Computed values

Crystal, Symmetry, System, Functional, Remark, Stretching force constant between H and In (the nearest In) [eV/Å²], Stretching force constant between H and In (the 2nd nearest In) [eV/Å²], Stretching force constant between H and In (the 3rd nearest In) [eV/Å²], Stretching force constant between H and In (the 4th nearest In) [eV/Å²]
bixbyite In2O3, Ia-3, "H on O's site, charge +1", r²SCAN, "rough, as an atom is too loosely held to be harmonic", 0.8, -0.1, -0.5, -0.9